DFT results

crystal & case & theory & result \\
\hline
pre-reaction complex of the gas-phase ligand exchange HfCl4 + SiH3N(CH3)2 → Hf(N(CH3)2)Cl3 + SiH3Cl & singlet & ωB97X-D3(BJ) & d(Si–Cl) for the bond formed by the reaction 3.23 Å; Mayer bond order of the Si–Cl bond formed in the reaction 0.05 \\
the gas-phase ligand exchange SiHCl3 + SiH3N(CH3)2 → SiHCl2N(CH3)2 + SiH3Cl & - & ωB97X-D3(BJ) & length of the reacting Si–Cl bond in the first reactant 2.03 Å; Si–Cl Mayer bond order in the first reactant (reacting bond) 1.22; Hirshfeld charge of Si in the first reactant 0.35 e; reacting Si-N bond distance in reactant 2 1.72 Å; Mayer bond order of the reacting Si-N bond in the second reactant 1.11; Hirshfeld charge on Si in the second reactant 0.34 e \\
reactant complex of the gas-phase oxidative addition Ru(cymene) + SiH2Cl2 → Ru(SiH2Cl)(cymene)Cl & triplet; cymene: p-cymene & ωB97X-V & Si–Cl distance (bond broken in the reaction) 2.05 Å; Si-Cl Mayer bond order (bond broken by the reaction) 1.15; d(Ru–Si) for the bond formed by the reaction 5.22 Å; Mayer bond order of the Ru–Si bond formed in the reaction 0.00; d(Ru–Cl) for the bond formed by the reaction 5.78 Å; Mayer bond order of the Ru–Cl bond formed in the reaction 0.00 \\
first transition state in the aqueous cleavage of the Si-Cl bond of Si(SiH3)3-Cl (a cluster model of silicon after a halogen's etch) by water (helped by H3PO4) & 3 further explicit waters, etchant at 1 mol/L, associative path; at this point: Si-O forms & B3LYP-D4/C-PCM & d(Si–Cl) for the bond to the leaving group 2.280 Å; magnitude of the imaginary wavenumber 48 1/cm; Si···O distance for the bond being formed 2.320 Å; entering group–reaction centre–leaving group angle 176 degrees \\
gas-phase reaction SiCl(CH3)3 + Si(O)(OSiH3)2 → Si(CH3)3(OSiCl(OSiH3)2) & second reactant: a molecular model of a silanone, which is an Si=O; surface modeled: silica & ωB97X-D3(BJ) & r_Si–Cl (broken bond, product geometry) 3.80 Å; MBO of the broken Si–Cl bond in the product 0.00; Si-O distance in the product (new bond) 1.67 Å; Mayer bond order of the new Si-O bond in the product 1.01; Si-Cl distance in the product (new bond) 2.06 Å; Mayer bond order of the new Si-Cl bond in the product 1.12 \\
the reactant complex of the gas-phase reaction WCl5 + SiF(OSiH3)3 → WCl4F + SiCl(OSiH3)3 & doublet; second reactant: a molecular model of a fluoride; surface modeled: silica & ωB97X-D3(BJ) & d(Si–Cl) for the bond formed by the reaction 3.34 Å; Mayer bond order of the Si–Cl bond formed in the reaction 0.05 \\
pre-reaction adduct for gas-phase formation of HfCl3F and SiCl(OSiH3)3 from HfCl4 and SiF(OSiH3)3 & singlet; second reactant: a molecular model of a fluoride; surface modeled: silica & ωB97X-D3(BJ) & d(Si–Cl) for the bond formed by the reaction 3.51 Å; Mayer bond order of the Si–Cl bond formed in the reaction 0.04 \\
ligand-exchange pathway from SiHCl3 + Al(CH3)3 to SiHCl2CH3 + Al(CH3)2Cl in the gas phase & - & ωB97X-D3(BJ) & length of the reacting Si–Cl bond in the first reactant 2.03 Å; Si–Cl Mayer bond order in the first reactant (reacting bond) 1.22; Hirshfeld charge of Si in the first reactant 0.35 e; reacting Al-C bond distance in reactant 2 1.96 Å; Mayer bond order of the reacting Al-C bond in the second reactant 1.05; Hirshfeld charge on Al in the second reactant 0.59 e \\